DFT results

CaPtSi (P2_13, cubic), (201)-oriented surface, outermost layer Pt, subsurface Pt and Si by r2SCAN -> scalar surface stress ½ Tr f (positive if tensile) 0.3 N/m
strontium orthosilicate (Fddd, orthorhombic), (111)-oriented surface, outermost layer Sr, subsurface O by r2SCAN -> scalar surface stress ½ Tr f (positive if tensile) 0.8 N/m
In3Mg (Pm-3m, cubic), (110)-oriented surface, outermost layer a half layer of In, subsurface MgIn by r2SCAN -> scalar surface stress ½ Tr f (positive if tensile) 0.4 N/m
scandium oxysulfide (P6_3/mmc, hexagonal), (10-10)-oriented surface, outermost layer a half layer of S, subsurface ScO by r2SCAN -> scalar surface stress ½ Tr f (positive if tensile) 1.5 N/m
fluorite-type In2Pt, (110)-oriented surface, outermost layer a half layer of In2Pt, subsurface In2Pt by r2SCAN -> scalar surface stress ½ Tr f (positive if tensile) 1.0 N/m
γ-CuTi-type AgZr, (100)-oriented surface, outermost layer a half layer of AgZr, subsurface AgZr by r2SCAN -> scalar surface stress ½ Tr f (positive if tensile) 2.1 N/m
wurtzite-stannite copper zinc germanium sulfide, (110)-oriented surface, outermost layer ZnS, subsurface CuS by r2SCAN -> scalar surface stress ½ Tr f (positive if tensile) -0.2 N/m
AlCo2SbTa2 (I-42d, tetragonal), (101)-oriented surface, outermost layer a half layer of Co, subsurface TaSb, Co and TaAl by r2SCAN -> scalar surface stress ½ Tr f (positive if tensile) 2.9 N/m
GeMgMn (P4/nmm, tetragonal), (001)-oriented surface, outermost layer Mg, subsurface Ge by r2SCAN -> scalar surface stress ½ Tr f (positive if tensile) 1.0 N/m
Au2Y3 (P4/mbm, tetragonal), (201)-oriented surface, outermost layer Au, subsurface Y by r2SCAN -> scalar surface stress ½ Tr f (positive if tensile) 0.6 N/m
Pd7Se2 (P2_1/c, monoclinic), (100)-oriented surface, outermost layer Pd, subsurface Pd and Se by r2SCAN -> scalar surface stress ½ Tr f (positive if tensile) 1.0 N/m
C2NTi3 (Immm, orthorhombic), (101)-oriented surface, outermost layer TiC, subsurface TiN by r2SCAN -> scalar surface stress ½ Tr f (positive if tensile) 0.9 N/m
NaCl-type tin arsenide, (110)-oriented surface, outermost layer a half layer of SnAs, subsurface SnAs by r2SCAN -> scalar surface stress ½ Tr f (positive if tensile) 0.7 N/m
Al4C6Hf3 (R-3m, rhombohedral), (10-17)-oriented surface, outermost layer Al, subsurface C and C by r2SCAN -> scalar surface stress ½ Tr f (positive if tensile) 1.3 N/m
ZrNi4Ag (F-43m), (100) surface, ending in half a plane of Ag over 2 Ni by r2SCAN -> scalar surface stress ½ Tr f (positive if tensile) 1.9 N/m
ordered InSb0.5P0.5 (I-42d, tetragonal), (110)-oriented surface, outermost layer In, subsurface SbP by r²SCAN+rVV10 -> scalar surface stress ½ Tr f (positive if tensile) 0.5 N/m
alpha-Zr (P63/mmc), (10-11) surface, ending in Zr over Zr by r2SCAN -> scalar surface stress ½ Tr f (positive if tensile) 1.5 N/m
T2-phase B2GeTa5, (101)-oriented surface, outermost layer a half layer of Ta, subsurface Ta and B by r2SCAN -> scalar surface stress ½ Tr f (positive if tensile) 3.0 N/m
CuLaSb2 (P4/nmm, tetragonal), (101)-oriented surface, outermost layer Sb, subsurface CuSb by r²SCAN+rVV10 -> scalar surface stress ½ Tr f (positive if tensile) 0.9 N/m
KMo3Te3 (P6_3/m, hexagonal), (21-30)-oriented surface, outermost layer Te, subsurface a half layer of Mo2Te4, K, 2 Mo, Te and 2 Mo by r²SCAN+rVV10 -> scalar surface stress ½ Tr f (positive if tensile) 0.2 N/m
Ca2HfS4 (Cmmm, orthorhombic), (110)-oriented surface, outermost layer a half layer of Ca, subsurface S by r2SCAN -> scalar surface stress ½ Tr f (positive if tensile) -0.1 N/m
Al2CV3 (P4_132, cubic), (110)-oriented surface, outermost layer 2 V, subsurface 2 Al by r2SCAN -> scalar surface stress ½ Tr f (positive if tensile) 1.5 N/m
Mo2W (Fmmm, orthorhombic), (111)-oriented surface, outermost layer Mo, subsurface W by r2SCAN -> scalar surface stress ½ Tr f (positive if tensile) 2.7 N/m
Pt3Ge2 (Cmcm), (100) surface, ending in Pt3Ge2 over Pt3Ge2 by r2SCAN -> scalar surface stress ½ Tr f (positive if tensile) 0.6 N/m